Calculated properties

WC gives NiMoCl6 (space group R-3) (remark: doubtful: it includes the strain energy of another functional's geometry) a formation energy of -0.78 eV/atom.
r2SCAN+rVV10 predicts that orthorhombic ReTaTe4 (space group Pmma, orthorhombic) has a formation energy of -0.25 eV/atom.
DFT-r2SCAN gives hexagonal AgCuSc2O4 (space group P-6m2, hexagonal) a formation energy of -2.58 eV/atom.
DFT-r2SCAN gives orthorhombic ZnHg5Se5Te (space group Pmm2, orthorhombic) a formation energy of -0.30 eV/atom.
DFT-HSE06 gives rhombohedral LuNa3Cl6 (space group R3, rhombohedral) a formation energy of -2.16 eV/atom.
MACE-MPA-0 (machine-learned potential) gives monoclinic Sc3Te2S2 (space group C2/m, monoclinic) a formation energy of -1.57 eV/atom.
rev-vdW-DF2 gives orthorhombic Pb2GaAu2 (space group Cmc2_1, orthorhombic) (remark: doubtful: it includes the strain energy of another functional's geometry) a formation energy of -0.03 eV/atom.
DFT-r2SCAN predicts that tetragonal Ag2Pd5Mg (space group I4/mmm, tetragonal) has a formation energy of -0.27 eV/atom.
DFT-PBEsol gives orthorhombic ZrAu2K2Te4 (space group C222, orthorhombic) a formation energy of -0.62 eV/atom.
r2SCAN+D3(BJ)-ATM predicts that rhombohedral SnSb6Te10 (space group R-3m, rhombohedral) has a formation energy of -0.15 eV/atom.
MACE-MPA-0 (machine-learned potential) gives CoPd3Sn4 (space group P-3m1) a formation energy of -0.38 eV/atom.
DFT-r2SCAN predicts that triclinic In3Sc3Sb2Te4 (space group P-1, triclinic) has a formation energy of -0.80 eV/atom.